Calculated properties

Within optB86b-vdW on r²SCAN geometries, iron substituting for silicon in Ni₂Si (dinickel silicide) (Pnma) (chemical potentials bounded by the elemental phases or spontaneous vacancy formation, competing compounds not considered) (remark: not checked against measurements) is found to have a heat of solution of bulk iron at the Ni-rich limit of 0.08 eV and a heat of solution of bulk iron at the Si-rich limit of 1.69 eV.

An O atom (bonded to 1 In and 2 Ga; 2.60 Å from the defect) at an O vacancy with one H 2.3 Å away (charge -1; as H on metal; the missing O was bonded to 2 In and 1 Ga; the metals nearest to the vacant site are Ga at 1.4 Å, In at 1.8 Å, In at 2.2 Å, Ga at 3.3 Å and Zn at 3.5 Å) in amorphous InGaZnO₄ quenched at 3 K/ps was studied in HSE06 on r²SCAN geometries (remark: such values missed their lab check; a learned potential made the glass; metals trap two of the electrons, and in HSE06 such forms are almost never as stable as charge +1), where its ¹⁷O quadrupolar coupling constant C_Q equals 4.56 MHz.

Within r²SCAN with semicore states, an In atom (bonded to 5 O at 2.09 to 2.20 Å) in indium gallium oxide (amorphous, 3 In per 1 Ga) (quenched sample no. 8, free of defects) (remark: such values missed their lab check, which had only other elements; a learned potential made the glass) is found to have a ¹¹⁵In quadrupolar coupling constant C_Q of -186 MHz.

Within HSE06, mercury substituting for aluminum in alpha-aluminum oxide (R3̄c) (charge +1, spin 1, about C3 symmetry, nucleus: Al with 6 O at 1.82 to 1.97 Å, 2.9 Å from the atom with the most spin, mean of 3 alike) (remark: the isotropic part lacks core polarization) is found to have a smallest-magnitude principal component of A(²⁷Al) of -4.83 MHz, an aluminum-27 A-tensor principal value ranked second by magnitude of -5.42 MHz and a largest-magnitude principal value of the ²⁷Al hyperfine tensor of -5.95 MHz.

A W atom (in Cl4W; bonded to 4 Cl, and to 2 O of the surface) of reacted WCl5 (split into Cl4W (on Mo and O) and Cl (on Mo)) on half-monolayer (2×1) phase of O in triply coordinated sites on Mo(110) (adsorption density 0.89 nm⁻²) was studied in r²SCAN on r²SCAN+rVV10 geometries (remark: other products may be lower; may include a change of magnetic state), where its Bader charge on W in the core-hole state, including the charge of the hole equals 1.69 e, its spin magnetic moment localised on the tungsten site with the core-level vacancy present equals -1.55 Bohr magnetons and its change in adsorbate Bader electron population from the ground state to the core-hole state (overestimates electron transfer) equals 1.20.

Within PBEsol, In4 cluster adsorbed on monolayer MoSe₂ (lowest total energy among the structures sampled, no cluster-surface reaction) (remark: the same calculation in r2SCAN+rVV10 missed its lab check) is found to have an average adatom–adatom binding energy per atom of the cluster, isolated-adatom reference (positive = attractive) of 0.61 eV, a detachment energy of one atom to an isolated adatom of 1.31 eV, a per-atom atomization energy of the supported cluster, to free atoms and the bare surface of 1.82 eV and an energy to split into supported clusters of 2 and 2 atoms of 1.70 eV.

Within a mean-field microkinetic model on rev-vdW-DF2 (worse than guessing on published processes), thermal ALD of NiAl on Al/Ni-terminated NiAl(110) from Ni(acac)2, then Al(CH3CH(CH2)CH3)3 (doses: 10 Pa for 2 s then 100 Pa for 10 s, with 5 s purges, acac: acetylacetonate) (remark: this model missed its lab check; the model has no sink for the precursor's carbon, so any that stays limits growth; no growth of NiAl, with solid C favoured; that may be false, as this functional puts deposition too far uphill) is found to have a net Al growth per cycle at 200 °C of 0.00 atoms/nm² and a net Ni growth per cycle at 200 °C of 0.00 atoms/nm².

H adatom on the Ir(111) surface with an initial CN areal density of 6.2 nm⁻² (periodic surface cell of 1.61 square nanometres) was studied in rev-vdW-DF2 (remark: this method missed its lab check on clean surfaces; the search may have missed a lower arrangement of the layer), where its formation energy w.r.t. H₂ gas equals -0.24 eV.

Within PBEsol, SrTiO₃ in the perovskite structure with 1 Ba and 1 Zr substituting for Sr and Ti, respectively, per 8 f.u. (one quasi-random cell, stress-free, space group R3, pseudocubic axes a ≤ b ≤ c) (remark: not checked against measurements) is found to have a unit-cell dimension a of 3.935 Å, a b of 3.935 Å, a cell length c of 3.935 Å, a Vf.u. of 60.91 Å^3 and an average cation–anion–cation bond angle between linked octahedra of 167.8 °.

the surface reaction between Zn(C₂H₅)₂Cl* and WO₂Cl* giving WO₂(C₂H₅)Cl* and Zn(C₂H₅)Cl* on tungsten (110) was studied in harmonic transition-state theory on RPBE//rev-vdW-DF2 (remark: a bond is so stretched that an adsorbate may be little more than its pieces; the barrier may be far too high, as the path may not begin at the reactant's lowest pose; the path may not begin at the reactant's pose; only an estimate, as no saddle converged; a reactant or product has no intact minimum), where its base-10 logarithm of the per-site forward rate constant in s⁻¹ at 200 °C and unit coverages equals 7.8, its base-10 logarithm of the per-site forward rate constant in s⁻¹ at 300 °C and unit coverages equals 8.6 and its base-10 logarithm of the per-site forward rate constant in s⁻¹ at 400 °C and unit coverages equals 9.2.

Within TASK on r²SCAN geometries, Nb-doped InGaZnO₄ (R3m, 4% of Ga sites, 4.9×10²⁰ cm⁻³) (crystalline, separate Ga and Zn layers, periodic dopants (q = 0, site sym. m), undoped r2SCAN cell, w/o SOC) (remark: the same calculation in HSE06 missed its lab check) is found to have a Burstein–Moss shift of the undoped host at the same electron concentration in the rigid-band approximation of 1.058 eV, a Drude effective mass of the dopant-free host with as many conduction electrons, modelled with rigid bands of 0.424 m0 and an unscreened plasma energy of the undoped host in the rigid-band approximation at the same electron concentration of 1.79 eV.

The reaction O-W(NtBu)2(NMe2)* + H2O → O-W(NtBu)(NHtBu)(NMe2)(OH)* (addition across a double bond; following O-H* + W(NtBu)2(NMe2)2 → O-W(NtBu)2(NMe2)* + HNMe2; the grafted W is bonded to one O of the surface) on α-cristobalite SiO₂(101) surface with 4.9 single silanol groups/nm² (computational cell spanning 1.63 nm^2) was studied in r²SCAN+rVV10 (remark: not checked against measurements), where its adsorption energy E_ads of the reactant (negative = exothermic) equals -0.78 eV, its E(product) − E(separated reactants) equals -0.85 eV and its ΔE_rxn relative to the separated reactants, best site found equals -0.97 eV.

Within HSE06-D3//r²SCAN+rVV10, C2H4 adsorbed on a free monolayer of WS2 (coverage 0.72 per nm², intact) (remark: not checked against measurements) is found to have an adsorbate binding energy Eb (more negative = stronger binding) of -0.29 eV.

Within HSE06, Hf-site W near the a-HfO₂/a-SiO₂ interface (at a depth of 0.3 Å in amorphous HfO₂ from interface 2, 7-fold coordinated by O) (remark: one site in one model) is found to have a net spin magnetic moment in charge state +1 of 1 Bohr magnetons, a d_min of the W atom (bond to O, q = +1) of 1.804 Å, a q_IAO(W), charge state +1 of 1.87 e and a Hirshfeld spin population of the most spin-polarized atom, W, charge state +1 of 0.77 Bohr magnetons.

Within ωB97M-V/SMD//B3LYP-D4, the oxidative attack of aqueous H₂O₂, together with HCl, on the Si–Ge bond of the SiGe model cluster SiH(GeH₃)(OH)-GeH₃ (1 mol dm⁻³ preassociated etchant, 3 further water molecules treated explicitly, oxidation in more than one elementary step) (remark: this method missed its lab check; ωB97M-V's barriers for Ge and SiGe are far above those from measured etch rates) is found to have a ΔG‡(25 °C, largest rise from reactants or any earlier minimum) of 93.3 kJ/mol and a log₁₀(k_TST/s⁻¹) per bond (25 °C, [preassociated etchant] = 1 M) of -3.6.

Within RPBE on r²SCAN geometries, tantalum substituting for molybdenum in Mo₃Al (Pm3̄n) (remark: not checked against measurements) is found to have a defect formation energy of dissolved Ta, chemical potentials fixed by bulk Ta and bulk Mo of -0.10 eV.

Within HSE06, tin substituting for zinc in zinc-blende ZnS (F4̄3m) (remark: the host's gap may be too narrow) is found to have a (+/2+) defect level above the top of the valence band of 1.61 eV, a (+/2+) defect level below the bottom of the conduction band of 1.77 eV, a (0/+) defect level above the top of the valence band of 1.85 eV and a (0/+) defect level below the bottom of the conduction band of 1.53 eV.

The band of the Mo-Cl stretch of Cl bonded to Mo (one mode per cell) at the reacting site after the step MoO2Cl2 → MoO2Cl* + Cl* on p(2×2) buckled-dimer reconstruction of clean Ge(100) (slab model with a cell area of 1.3 nm²) was studied in PBEsol (remark: not checked against measurements; the product may have lower forms), where its IR intensity per cell with the field normal to the surface equals 39 km/mol.

Interstitial vanadium diffusion in Ta₄N₃ (I4/mmm) (vacancy-ordered B1 superstructure) was studied in optB86b-vdW on r²SCAN geometries (remark: not checked against measurements), where its barrier to long-range 3D migration equals 2.66 eV and its dissolution energy of V at the rate-limiting saddle point (reference: bulk vanadium) equals 8.60 eV.

Si on Hf's site next to a vacancy of O in monoclinic HfO2 (P21/c) (on the O site with 3 Hf neighbours at a mean 2.08 Å, net spin 0 μB at charge -2 and 1 μB at charge -3, in a metastable form at charge -2) was studied in DD-r²SCAN (remark: it has rearranged away from the named sites; one charge is never the lowest (negative U)), where its (3−/2−) defect level above the top of the valence band equals 5.37 eV and its (3−/2−) defect level below the bottom of the conduction band equals 1.21 eV.

Adsorbed Br* on the (0001) facet of Ru (ruthenium metal) (P6₃/mmc) (unreconstructed vicinal (011̄9) surface, alternating A and B steps, mean terrace width 10.5 Å, one Br per 8.1 Å of step, Br in an hcp site at the close-packed A step (square microfacet), bound to 2 step-edge and 1 terrace Ru atoms) was studied in PBEsol, where its vertical position with respect to the bulk-terminated step edge (positive upward) equals 1.94 Å, its lateral distance from the unrelaxed step edge (positive towards the lower terrace) equals -0.61 Å and its shortest bromine-ruthenium distance equals 2.54 Å.

A Ga atom (bonded to 5 O; 4.00 Å from the defect) at interstitial H (charge -1; as a hydroxyl; nearest metals Zn at 2.3 Å, Ga at 2.4 Å, Ga at 2.5 Å, Zn at 2.6 Å and Ga at 3.3 Å) in gallium zinc oxide (amorphous, 2 Ga per 1 Zn) was studied in r2SCAN (remark: such values missed their lab check; a learned potential made the glass; it may ionize in a larger cell; metals trap two of the electrons), where its ⁷¹Ga QCC (C_Q) equals 9.9 MHz and its EFG asymmetry parameter η equals 0.57.

Within PBE0-D3(BJ)//ωB97X-D3(BJ), the gas-phase ligand exchange Zr(N(CH3)2)4 + Zn(C2H5)2 → Zr(N(CH3)2)3(C2H5) + Zn(N(CH3)2)(C2H5) (remark: not checked against measurements) is found to have a ΔrH(298 K) of 71.5 kJ/mol.

A single additional Pt atom in NiSi₂ (nickel disilicide) (Fm3̄m) (having replaced one Ni by kick-out, that Ni pushed off its site) was studied in r²SCAN + defect scattering theory (remark: not checked against measurements; the real crystal may never be dilute in its defects; less reliable, as a host atom has left its site), where its dρ_0/dc (c → 0) equals 16.7 μΩ cm per at.%.

An O atom (neighbours Ga at 1.80 Å (which has 4 O), Zn at 1.93 Å (4 O), Zn at 1.93 Å (4 O); 3.3 Å from the defect) at an O vacancy holding one H (charge -1; as H on metal; the missing O was bonded to 2 Ga and 1 Zn; nearest metals Ga at 1.9 Å, Zn at 2.1 Å, Ga at 2.6 Å, Zn at 3.0 Å and Zn at 3.1 Å) in gallium zinc oxide (amorphous, 1 Ga per 1 Zn) was studied in r²SCAN ΔSCF (remark: not checked against measurements; a learned potential made the glass; metals trap two of the electrons; without the cell's charged background, about 0.2 eV higher per unit of positive charge), where its XPS chemical shift ΔEb of the O 1s level relative to its mean in the defect-free film equals -0.30 eV.

Within r2SCAN, an O atom (bonded to 3 Ga; 2.60 Å from the defect) at an O vacancy with one H 2.1 Å away (charge -1; as H on metal; the missing O was bonded to 3 Ga; the metals nearest to the vacant site are Ga at 1.4 Å, Ga at 1.6 Å, Ga at 2.2 Å, Ga at 3.2 Å and Ga at 3.6 Å) in a-Ga₂O₃ (remark: such values missed their lab check; a learned potential made the glass; metals trap two of the electrons) is found to have a ¹⁷O quadrupolar coupling constant C_Q of 6.52 MHz and an EFG asymmetry parameter η of 0.34.

Within r²SCAN on r²SCAN+rVV10 geometries, a Cl atom (bonded to 2 In of the surface) of reacted SiMe3Cl (split into C3H9Si (on O) and Cl (on In)) on In₂O₃(111) (bixbyite, hydroxylated, bridging OH: 3.4 nm⁻²) (adsorption density 0.56 nm⁻²) (remark: other products may be lower) is found to have a Cl Bader charge (ground state) of -0.69 e, a Bader charge on Cl in the core-hole state, including the charge of the hole of 0.01 e and a change in adsorbate Bader electron population from the ground state to the core-hole state (overestimates electron transfer) of 0.27.

the reaction Al(CH3)3* → Al(CH3)2* + CH3* on Al/Sc-terminated Al3Sc(111) precovered with 2.5 (MeCp) per nm² (2.03 nm² cell) was studied in r²SCAN+rVV10//rev-vdW-DF2 (remark: this method puts whole depositions too far uphill; the surface itself rearranges; may include a further rebuilding of the surface), where its reaction energy with each species adsorbed separately equals -0.17 eV.

Within r²SCAN ΔSCF, an O atom (neighbours Ga at 1.94 Å (which has 4 O), Zn at 1.98 Å (4 O), Ga at 1.99 Å (6 O); 2.19 Å from the defect) at an O vacancy (charge 0; the missing O was bonded to 3 Ga; nearest metals Ga at 1.6 Å, Ga at 2.5 Å, Zn at 2.6 Å, Ga at 2.6 Å and Ga at 3.3 Å) in amorphous phase of In-Ga-Zn-O with 1:3:2 cation stoichiometry (remark: not checked against measurements; a learned potential made the glass) is found to have a XPS chemical shift ΔEb of the O 1s level relative to its mean in the defect-free film of -0.14 eV.

Within HISS, a Si vacancy defect near the (001) Si/Si₂N₂O interface (5.2 Å into the Si from interface 1, at a site bonded to 4 Si) (remark: one site in one model; one charge is only metastable; a nearby site is lower; a lower state of another sort isn't counted; the same calculation in HSE06 missed its lab check) is found to have a thermodynamic charge-state transition energy (+2/+1) from the top of the silicon valence band of -0.06 eV and a thermodynamic charge-state transition energy (-1/-2) from the top of the silicon valence band of 1.46 eV.

Within PBE0-D3(BJ)//ωB97X-D3(BJ), the product complex of the gas-phase protolysis Ir(MeCp)(chd) + HBr → Ir(chd)Br + MeCpH (singlet; MeCpH: 1-methylcyclopentadiene, chd: 1,3-cyclohexadiene) (remark: not checked against measurements) is found to have a ΔH(298 K) relative to separated reactants of -49.2 kJ/mol.

gaseous W(CO)2(NO) (name: dicarbonyl(nitrosyl)tungsten) was studied in G0W0@ωB97X-D3(BJ)//ωB97X-D3(BJ) (remark: not checked against measurements), where its binding energy of the occupied level numbered 13 from the HOMO, degenerate sets counted once equals 21.6 eV, its binding energy of the occupied level numbered 14 from the HOMO, degenerate sets counted once equals 33.8 eV and its binding energy of the occupied level numbered 15 from the HOMO, degenerate sets counted once equals 34.7 eV.